DFT results

## orthorhombic CuCN₂ in Cmcm, No. 63
HSE12s results
remark: doubtful: a missing or small moment may come from starting with too little spin, or none
computed band gap: 0.00 eV

## RbO2Cl in Cmcm, -0.5% biaxial strain in the (001) plane
N12-SX results
computed band gap: 4.38 eV